First-principles data

Calculations on the oxygen vacancy with an added hydrogen atom near the interface of amorphous Al₂O₃ deposited on β-Ga₂O₃(2̄01) (within non-crystalline Al₂O₃, 0.7 Å from interface no. 2) with HISS (remark: one site in one model; the passivant doesn't stay bonded at the defect; its depth differs with its charge; the same calculation in HSE06 missed its lab check) yield a transition level above valence band of β-Ga2O3 (+3/+1) of 4.14 eV.
With r²SCAN, we obtain for interstitial H near the interface of amorphous SiO2 on β-Ga2O3(-201) (1.6 Å into the amorphous SiO2 from interface 2, bonded to 1 O at charge +1, bonded to 1 Ga at charge -1) (remark: one site in one model; a metastable level in HSE06; the H stays a proton, with its electrons on the stack's own atoms; the same calculation in HSE06 missed its lab check) a transition level above valence band of β-Ga2O3 (0/-1) of 1.09 eV.